DFT results

Crystal & Space group & Case & Method & Remark & Result \\
\hline
cubic ReO3 & - & Ta incorporated on the Re sublattice (Ta_Re), 25% Ta substitution & r²SCAN & doubtful & volume change per atom 2.596 % \\
VNbTaC3 & P-6, no. 174 & - & GGA-PBE & - & density of states N(E) averaged over approximately E_F ± 0.4 eV 0.504 states/eV per atom \\